Computed values

crystal  symmetry  theory  remark  result
BaAl$_4$Ge$_2$Si  P4/mmm  SevenNet-l3i5 (machine-learned potential)  doubtful: it relaxed to a cell whose proportions differ from the given one's by over 8%  polycrystalline shear modulus in the Voigt-Reuss-Hill approximation 6.75 GPa; polycrystalline Young's modulus (Hill) 19.09 GPa; c$_{11}$ 45.27 GPa; c$_{12}$ 27.76 GPa; c$_{13}$ 34.56 GPa; c$_{33}$ 51.39 GPa
BaCaCuAl  R3m  PET-OMat-S (machine-learned potential)  -  polycrystalline shear modulus in the Voigt-Reuss-Hill approximation 6.43 GPa; polycrystalline Young's modulus (Hill) 17.22 GPa; c$_{11}$ 33.04 GPa; c$_{12}$ 17.09 GPa; c$_{13}$ 11.29 GPa; c$_{33}$ 21.24 GPa
Fe$_4$Pd$_5$  I4/mmm  EAM (force field)  doubtful: the cell is unstable against strain in DFT  polycrystalline shear modulus in the Voigt-Reuss-Hill approximation 56.21 GPa; polycrystalline Young's modulus (Hill) 152.8 GPa; c$_{11}$ 277.0 GPa; c$_{12}$ 101.2 GPa; c$_{13}$ 158.9 GPa; c$_{33}$ 229.9 GPa
CdGaBiTe  R3m  PET-OMAD-S (machine-learned potential)  -  polycrystalline shear modulus in the Voigt-Reuss-Hill approximation 16.36 GPa; polycrystalline Young's modulus (Hill) 43.22 GPa; c$_{11}$ 64.62 GPa; c$_{12}$ 28.45 GPa; c$_{13}$ 25.74 GPa; c$_{33}$ 73.28 GPa
BaSn$_2$N$_2$  R$\bar{3}$m  rev-vdW-DF2  -  polycrystalline shear modulus in the Voigt-Reuss-Hill approximation 27.95 GPa; polycrystalline Young's modulus (Hill) 70.91 GPa; c$_{11}$ 111.4 GPa; c$_{12}$ 55.15 GPa; c$_{13}$ 38.75 GPa; c$_{33}$ 43.58 GPa
Ta$_4$As$_5$P$_3$  P1  PET-OMAD-S (machine-learned potential)  -  polycrystalline shear modulus in the Voigt-Reuss-Hill approximation 93.16 GPa; polycrystalline Young's modulus (Hill) 230.3 GPa; frequency of the highest optical mode at Γ in the computed cell 352.2 1/cm; mixing energy relative to TaAs$_2$ and TaP$_2$ in the C2/m structure 15.12 meV atom⁻¹; VRH Poisson's ratio 0.236; polycrystalline longitudinal sound velocity 5.253 km/s
Ca$_2$In$_2$Se$_5$  P$\bar{3}$m1  PET-MAD-S 1.6+D3(BJ) (machine-learned potential)  -  polycrystalline shear modulus in the Voigt-Reuss-Hill approximation 14.47 GPa; polycrystalline Young's modulus (Hill) 38.22 GPa; c$_{11}$ 66.22 GPa; c$_{12}$ 30.36 GPa; c$_{13}$ 18.93 GPa; c$_{33}$ 54.52 GPa
YRu$_2$Ga$_2$C  P4/mmm  SevenNet-0 (machine-learned potential)  -  polycrystalline shear modulus in the Voigt-Reuss-Hill approximation 48.48 GPa; polycrystalline Young's modulus (Hill) 132.2 GPa; c$_{11}$ 280.0 GPa; c$_{12}$ 102.5 GPa; c$_{13}$ 121.5 GPa; c$_{33}$ 211.2 GPa
Ta$_2$NbTi$_3$C$_3$  P3m1  PET-OMat-S (machine-learned potential)  -  polycrystalline shear modulus in the Voigt-Reuss-Hill approximation 73.79 GPa; polycrystalline Young's modulus (Hill) 194.2 GPa; c$_{11}$ 361.8 GPa; c$_{12}$ 89.07 GPa; c$_{13}$ 85.19 GPa; c$_{33}$ 343.8 GPa
Ca$_2$SCl$_2$  P$\bar{3}$m1  rVV10  -  polycrystalline shear modulus in the Voigt-Reuss-Hill approximation 16.32 GPa; polycrystalline Young's modulus (Hill) 41.26 GPa; c$_{11}$ 69.42 GPa; c$_{12}$ 21.61 GPa; c$_{13}$ 18.01 GPa
Ag1 Cl6 Ir1 Rb2  I4/m  PBEsol  -  polycrystalline shear modulus in the Voigt-Reuss-Hill approximation 7.01 GPa; polycrystalline Young's modulus (Hill) 19.70 GPa; c$_{11}$ 54.35 GPa; c$_{12}$ 30.39 GPa; c$_{13}$ 29.74 GPa
Zr2LiAu  P4/mmm  PET-MAD-S 1.6 (machine-learned potential)  doubtful: it relaxed to a cell whose proportions differ from the given one's by over 8%  polycrystalline shear modulus in the Voigt-Reuss-Hill approximation 29.21 GPa; polycrystalline Young's modulus (Hill) 80.46 GPa; c$_{11}$ 133.8 GPa; c$_{12}$ 74.81 GPa; c$_{13}$ 108.1 GPa; c$_{33}$ 181.5 GPa
SrCaCu$_2$  Fm$\bar{3}$m  PET-MAD-S 1.6 (machine-learned potential)  -  polycrystalline shear modulus in the Voigt-Reuss-Hill approximation 17.92 GPa; polycrystalline Young's modulus (Hill) 46.17 GPa; c$_{11}$ 61.97 GPa; c$_{12}$ 23.58 GPa; c$_{44}$ 17.11 GPa; VRH Poisson's ratio 0.288
MgYAu$_2$  Fm$\bar{3}$m  PET-OMAD-S (machine-learned potential)  -  polycrystalline shear modulus in the Voigt-Reuss-Hill approximation 23.18 GPa; polycrystalline Young's modulus (Hill) 64.12 GPa; c$_{11}$ 121.2 GPa; c$_{12}$ 76.31 GPa; c$_{44}$ 23.68 GPa; VRH Poisson's ratio 0.383
MgCdSi$_2$Sb$_3$P  P1  PET-OMat-S (machine-learned potential)  -  polycrystalline shear modulus in the Voigt-Reuss-Hill approximation 22.96 GPa; polycrystalline Young's modulus (Hill) 59.36 GPa; frequency of the highest optical mode at Γ in the computed cell 414.7 1/cm; mixing energy relative to MgCdSi$_2$P$_4$ and MgCdSi$_2$Sb$_4$ in the I$\bar{4}$ structure 18.56 meV atom⁻¹; VRH Poisson's ratio 0.293; polycrystalline longitudinal sound velocity 4.259 km/s
In$_3$Al$_3$P$_2$Sb$_4$  P3m1  PET-MAD-S 1.6 (machine-learned potential)  -  polycrystalline shear modulus in the Voigt-Reuss-Hill approximation 25.44 GPa; polycrystalline Young's modulus (Hill) 65.72 GPa; c$_{11}$ 88.12 GPa; c$_{12}$ 34.09 GPa; c$_{13}$ 31.22 GPa; c$_{33}$ 105.0 GPa